Task: estimate the r²SCAN result for the Ca2RuTcO6 (21-1) surface (P21/c).
Answer: work function 4.44 eV

In the lab, Bi2O3 (β (tetragonal)) shows a Young's modulus of 90 GPa (490 nm film on fused quartz, (021) oriented, nanoindentation).
Task: estimate the r²SCAN result for bismuth sesquioxide (P63).
Answer: shear modulus 8 GPa and Young's modulus 20 GPa

Q: What does r²SCAN give for ScCoB4 (Cmmm)?
A: The magnetic moment is 0.00 μB per atom.

Task: estimate the HSE06 result for CoRh2Se4 (Fd-3m).
Answer: calculated least direct gap 1.29 eV

Task: estimate the r²SCAN result for Ca2YP (P4mm).
Answer: density 2.49 g/cm³, cohesive energy 3.75 eV/atom and states at Fermi level 0.653 per eV per atom

Q: What does r²SCAN give for CaSnGe6Se8 (Immm)?
A: The shear modulus is 41 GPa and the Young's modulus is 99 GPa.

Q: What does r2SCAN+rVV10 give for Sn3Bi2 (R-3m)?
A: The volume is 35.5 Å³ per atom.

Task: estimate the r2SCAN+rVV10 result for Ru2InSb5 (P21).
Answer: volume 23.8 Å³ per atom

Q: What does r2SCAN+rVV10 give for the Cr2Al (01-12) surface (P-3m1)?
A: The work function is 4.25 eV.

Task: estimate the r²SCAN result for the barium triselenide (100) surface (P-421m).
Answer: surface energy 0.38 J/m²

Task: estimate the HSE06 result for AgCuAl2Se4 (I-42m).
Answer: magnetic moment 0.00 μB per atom

Task: estimate the r2SCAN+U result for Lu2NiO5 (C2/m).
Answer: density 8.63 g/cm³ and energy above competing phases 43 meV/atom

Task: estimate the AMSET (on r2SCAN's bands) result for chalcopyrite magnesium germanium diarsenide (light: sun, lifetime: 1, gap: HSE06, bands: semilocal).
Answer: mobility of electrons in the cell 2227.5 cm²/(V s) and mobility of holes in the cell 381.0 cm²/(V s)

Task: estimate the r²SCAN result for MoFe3Al6Si2 (C222).
Answer: formation energy -0.25 eV per atom

Task: estimate the r2SCAN+rVV10 result for Cu2SnPS4F (P21).
Answer: volume 18.6 Å³ per atom

Task: estimate the r2SCAN+U result for Zn5Fe2O8 (R3m).
Answer: density 5.48 g/cm³ and energy above competing phases 36 meV/atom

Task: estimate the HSE06 result for Cu2RhIrRe2S8 (P-1).
Answer: calculated least direct gap 1.46 eV, calculated band gap with spin-orbit coupling 1.39 eV, density 7.07 g/cm³ and energy above competing phases 73 meV/atom

Task: estimate the r2SCAN+rVV10 result for AlNbMoO7 (P1).
Answer: volume 10.7 Å³ per atom

Q: What does r²SCAN give for Zn2InNbN4 (Pmn21)?
A: The volume is 13.2 Å³ per atom.

Q: What does r²SCAN give for Sr3ZrSe5 (Pmma)?
A: The volume is 31.9 Å³ per atom.

Task: estimate the r²SCAN result for U4Co3Ni (R3m).
Answer: density 16.48 g/cm³, energy above competing phases -9 meV/atom, cohesive energy 5.31 eV/atom and states at Fermi level 0.63 per eV per atom

Q: What does r²SCAN give for V2FeIr (Ama2)?
A: The density is 10.99 g/cm³, the cohesive energy is 5.66 eV/atom and the states at Fermi level is 0.984 per eV per atom.

Task: estimate the r2SCAN+U result for NiBF6 (P-1).
Answer: formation energy -2.40 eV per atom

Q: What does HSE06 give for K2Pt3TiI6Cl6 (C2/m)?
A: The calculated band gap is 1.31 eV.

Q: What does r2SCAN+U+rVV10 give for GeW2O7 (P4/nmm)?
A: The formation energy is -1.79 eV per atom.

Task: estimate the r2SCAN+U+rVV10 result for Ti3O4(SO4)2 (Cccm).
Answer: calculated least direct gap 2.99 eV

Q: What does PBEsol give for Lu2VMnC3 (Cm)?
A: The formation energy is -0.47 eV per atom.

Task: estimate the r²SCAN result for CoAl2 (P-3m1).
Answer: density 5.00 g/cm³, energy above competing phases 165 meV/atom, cohesive energy 4.24 eV/atom and states at Fermi level 0.25 per eV per atom

Task: estimate the r2SCAN+rVV10 result for Cs10Nb2Pb5Sn4S8 (Cm).
Answer: calculated least direct gap 0.98 eV

Task: estimate the r²SCAN result for RhF2 (P21/c).
Answer: shear modulus 24 GPa and Young's modulus 65 GPa

Task: estimate the r2SCAN+rVV10 result for W2Te3 (P21/m).
Answer: formation energy 0.14 eV per atom

Task: estimate the r²SCAN result for Zr6Si (Fmmm).
Answer: formation energy -0.32 eV per atom